Calculated properties

We ran r2SCAN on an O atom (bonded to 1 In and 2 Ga; 3.80 Å from the defect) at interstitial H (charge +1; as a hydroxyl; nearest metals Zn at 2.4 Å, Zn at 2.4 Å, Ga at 2.7 Å, In at 2.9 Å and Zn at 3.4 Å) in amorphous InGaZnO4 with a low mass density of 4.75 g cm⁻³ (remark: not checked against measurements; a learned potential made the glass; without the cell's charged background, about 0.2 eV higher per unit of positive charge; with the core hole its sign may differ) and found that its initial-state ΔBE(O 1s) vs. the O mean in the defect-free film is 0.19 eV and its defect-induced initial-state shift in the O 1s binding energy of the same atom is 0.06 eV.